Calculated properties

Formula, Symmetry, System, Method, Remark, Result
"bare TiN(111), ending in Ti", -, "recoil ejection of N from the surface, PKA: N with 6 N–Ti bonds to the surface, depth from topmost atom: 1.14 Å, E_PKA = 9.892 eV, direction: outward normal, cell: 0.93 nm², temperature: 0 K, one trajectory", r²SCAN molecular dynamics, -, displacement of N along the outward surface normal after 4.73 fs 0.54 angstrom; displacement of N along the outward surface normal after 10.02 fs 1.07 angstrom; displacement of N along the outward surface normal after 14.6 fs 1.52 angstrom; displacement of N along the outward surface normal after 19.8 fs 2.06 angstrom; displacement of N along the outward surface normal after 24.27 fs 2.51 angstrom; displacement of N along the outward surface normal after 30.63 fs 3.04 angstrom
clean Ti(0001), -, "ordered monolayer of the thiol C18H38S (R-SH → RS* + ½ H2, R = octadecyl), molecular coverage 4.49 nm⁻², 1 per periodic cell", rev-vdW-DF2, "this kind of calculation missed its lab check; r2SCAN+rVV10's magnetism here may be an artefact; such changes were mostly too negative; without spin, though the layer may be magnetic", WF shift vs. uncoated substrate -1.93 eV
3C-SiC, "F-43m, No. 216", "Si-site W (W(Si)), total magnetic moment 1 μB for q = +1 and 2 μB for q = 0", HISS + one-dimensional multiphonon theory with HSE06 coupling, "other routes probably dominate; such values missed their lab check badly, and real capture can be far faster", "direct multiphonon electron capture cross-section at 300 K, charge state +1 6.5e-20 cm²"
α-Al2O3, R-3c, "Ag on Al's site, net spin 2 μB at charge 0 and 1 μB at charge -1", HISS + one-dimensional multiphonon theory with HSE06 coupling, "the carrier changes its orbital on the way; other routes probably dominate; depends on where the coupling is taken; such values missed their lab check badly, and real capture can be far faster", "direct NMP hole capture cross section, 300 K, charge state -1 7.7e-24 cm²"
bixbyite In2O3, Ia-3, "Br on O's site, charge +2, spin 1/2, about C1 symmetry, nucleus: Br with 1 O at 2.36 Å and 4 In at 2.48 to 2.97 Å, part of the defect, 2.36 Å from the atom with the most spin", r²SCAN on HSE06 geometries, the isotropic part lacks core polarization; in a test radical the isotropic part was over 25% off the all-electron value, isotropic hyperfine coupling constant a_iso of ⁷⁹Br 423 MHz; anisotropic ⁷⁹Br hyperfine constant b (A∥ = a + 2b) 211 MHz
α-cristobalite SiO2(101) slab bearing 4.9 single silanols (≡Si-OH) per square nanometer of surface, -, "gain peak (mostly the antisymmetric Si-O stretch of O bonded to two Si) in the infrared difference spectrum (after less before, reacting groups only, field normal to the surface, 20 cm-1 line width) of the step O-H* + Si(nPr)(OMe)3 → O-Si(OMe)3* + C3H8, simulation cell of 1.6 nm²", r²SCAN+rVV10, such values missed their lab check in r2SCAN+rVV10; the product may have lower forms, harmonic vibrational frequency 1160 cm-1
baddeleyite-type HfO2, -, "In–N complex (In(Hf)–N(O)), charge -1, spin 1/2, on the O site with 3 Hf at a mean 2.08 Å, about C1 symmetry, nucleus: O with 4 Hf at 2.13 to 2.25 Å, 2.94 Å from the atom with the most spin", r²SCAN on HSE06 geometries, this charge is never the stable one, ¹⁷O quadrupolar coupling constant CQ -0.68 MHz; ∫(ρ↑ − ρ↓) dV over the atom's Voronoi cell 0.016 electrons
atomic I coadsorbed with 9.8 preadsorbed CO per nm² on Ru(0001), -, A = 1.02 nm², RPBE//rev-vdW-DF2, the same calculation in rev-vdW-DF2 missed its lab check on clean surfaces, "Ead (negative = bound) -1.75 eV; change in adsorbate binding energy from the clean surface (positive = weakened, negative = strengthened) 1.23 eV"